DFT results

1. GaAs, V$_{As}$–Ga$_{As}$ center, lowest-energy structure taken separately for each charge: HSE06 relaxation volume (charge -1, Fermi level at the valence band top) -4.3 Å³, relaxation volume (charge -1, Fermi level at the conduction band bottom) -23.0 Å³, slope of the formation energy with tensile biaxial strain in the (001) plane (charge -1, Fermi level at the valence band top, minimum over orientations) -22 meV/%, slope of the formation energy with tensile biaxial strain in the (001) plane (charge -1, Fermi level at the valence band top, maximum over orientations) 60 meV/%, slope of the formation energy with tensile strain under uniaxial stress along [110] (charge -1, Fermi level at the valence band top, minimum over orientations) -26 meV/%, slope of the formation energy with tensile strain under uniaxial stress along [110] (charge -1, Fermi level at the valence band top, maximum over orientations) 85 meV/%
2. bixbyite In$_2$O$_3$ (space group Ia$\bar{3}$), F$_{i}$–Mo$_{In}$ center, charge +1, spin 1/2, on the In site with 6 O at a mean 2.19 Å, about C1 symmetry, nucleus: F with 1 Mo at 2.07 Å, 2 In at 2.21 to 2.37 Å and 2 O at 2.30 to 2.36 Å, part of the defect, 2.07 Å from the atom with the most spin: HSE06 (remark: in a test radical the isotropic part was over 25% off the all-electron value) principal ¹⁹F hyperfine value (smallest in size) -6.75 MHz, principal ¹⁹F hyperfine value (middle in size) -20.8 MHz, principal ¹⁹F hyperfine value (largest in size) 51.1 MHz, core-polarization part of the isotropic ¹⁹F hyperfine coupling -5.07 MHz
3. Au(111) + 4.6 F/nm² (adsorbed on the bare surface), removal of one surface atom as Au(g), simulation cell with a 0.87 nm² cross-section parallel to the surface: rev-vdW-DF2//r2SCAN+rVV10 (remark: not checked against measurements; an upper bound) removal energy (at the easiest site found, with any ligands taken from the surface) 3.62 eV
4. gaseous Si(OMe)3(dmae), name: (2-dimethylaminoethoxy)trimethoxysilane: r2SCAN-D4//ωB97X-D3(BJ) (remark: not checked against measurements) vertical ionization energy 7.69 eV, adiabatic ionization energy 6.99 eV
5. the reaction Rh(MeCp)(chd)(g) + 33/4 O2(g) → Rh(s) + C6H6(g) + 6 CO2(g) + 9/2 H2O(g), chd: 1,3-cyclohexadiene: rev-vdW-DF2 (remark: this method missed its lab check, putting depositions too far uphill) electronic reaction energy -34.84 eV, reaction free energy with each gas at 1 bar (200 °C) -36.05 eV, reaction free energy with each gas at 1 bar (300 °C) -36.34 eV, reaction free energy with each gas at 1 bar (400 °C) -36.63 eV
6. amorphous gallium zinc oxide with an atomic Ga:Zn ratio of 5:1, O atom (bonded to 3 Ga and 1 Zn at 1.88 to 2.20 Å), melt-quench model no. 4, without defects: r2SCAN with semicore states (remark: such values missed their lab check; a learned potential made the glass) quadrupole coupling C_Q of ¹⁷O 4.26 MHz
7. ordered Hf$_{0.5}$Zr$_{0.5}$O$_2$ (space group Pc), O$_{i}$–Si$_{Hf}$ center, polar orthorhombic phase, Hf and Zr in alternate (001) planes, charge -1, spin 1/2, about C1 symmetry, nucleus: Hf with 7 O at 2.04 to 2.22 Å, 3.42 Å from the atom with the most spin: r2SCAN on HSE06 geometries (remark: this charge is never the stable one; the isotropic part lacks core polarization) isotropic ¹⁷⁷Hf hyperfine coupling a -10.4 MHz, axial ¹⁷⁷Hf hyperfine coupling b (A∥ = a + 2b) 1.19 MHz
8. InGaZnO$_4$ in the amorphous state, O atom (bonded to 2 In and 2 Zn; 3.85 Å from the defect) at an O vacancy with one H 2.7 Å away (charge -1; as H on metal; the missing O was bonded to 1 In and 2 Zn; the metals nearest to the vacant site are Zn at 1.2 Å, Zn at 1.8 Å, In at 2.3 Å, Ga at 2.9 Å and Ga at 2.9 Å): LAK on r2SCAN geometries (remark: such values missed their lab check; a learned potential made the glass; metals trap two of the electrons, and in HSE06 such forms are almost never as stable as charge +1) quadrupole coupling C_Q of ¹⁷O 3.30 MHz
9. aqueous conversion of [Co(C3H4N2)3(H2O)3]²⁺ (octahedral, quartet, ligand bound by 3 ring N, protonated at ring N ×3) to [Co(C3H4N2)3(H2O)2]²⁺ (trigonal bipyramidal, quartet, ligand bound by 3 ring N, protonated at ring N ×3), balanced by liquid water; ligand, in any protonation state: imidazole: LC-ωPBE-D3(BJ)/SMD//B3LYP-D4 with no outer waters (remark: not checked against measurements) standard Gibbs energy change at 25 °C -4.5 kJ/mol
10. Cl-passivated Si(111) (one Cl per top-layer Si), recoil ejection of Cl from the surface, recoil of the topmost Cl atom (1 Cl-Si bond to the surface) at 50° to the outward normal, random open azimuth, 1.15 nm² supercell at 0 K: PBEsol on r2SCAN geometries (remark: the same calculation in r2SCAN missed its lab check on differences between elements' cohesive energies) frozen-atom removal energy (to take neutral Cl far away with every atom frozen) 4.29 eV
11. outward diffusion of F at the Nb(110) surface, 1.6 F atoms/nm², from its most stable site 2.15 to 4.3 Å deep to that up to 2.15 Å deep: BEEF-vdW on rescaled rev-vdW-DF2 geometries (remark: not checked against measurements) overall barrier (without zero-point energy) 0.82 eV
12. the gas-phase oxidative addition RhCl(CO)2 + Cl2 → RhCl3(CO)2: ωB97X-D3(BJ) Hirshfeld charge on the Rh in the product 0.46 e
13. 3C-SiC (space group F-43m), O on C's site, net spin 0 μB at charge +2 and 1 μB at charge +1: DD-r2SCAN mass-weighted displacement ΔQ between the charge states (+2/+1) 0.22 amu^½ Å, largest displacement of an atom between the charge states (+2/+1) 0.01 Å
14. polar orthorhombic (Pca21) ZrO$_2$ with La on 6.25% of the cation sites and compensating vacancies on 1.56% of the O sites, on a (111) polar-phase template at +1% epitaxial strain, in its own energetically favored orientation, one Zr$_{30}$La$_2$O$_{63}$ quasirandom configuration: PBEsol (remark: not checked against measurements) shortest edge of the pseudocubic cell 5.097 Å, middle edge of the pseudocubic cell 5.135 Å, longest edge of the pseudocubic cell 5.303 Å
15. the reaction Ru(Me-amd)2(CO)2* → Ru(CH3NC(CH3)NCH2)(Me-amd)(CO)2* + H* on Ru(0001) precovered with 15.7 Zn per nm², 1.59 nm² cell, Me-amd: N,N'-dimethylacetamidinate: rev-vdW-DF2 (remark: this method missed its lab check on clean surfaces' barriers; the clean surface was searched harder than the layer; it binds differently on the clean surface) energy of the transition state less that on the clean surface, both relative to the gas 5.02 eV
16. vacant O site near the boundary between non-crystalline Y$_2$O$_3$ and non-crystalline SiO$_2$, at a depth of 4.3 Å in amorphous SiO$_2$ from interface 1, 2-fold coordinated by Si: TASK (remark: one site in one model; not converged with the cell's size; the same calculation in HSE06 missed its lab check) transition level above valence band of amorphous Y2O3 (+2/0) 1.27 eV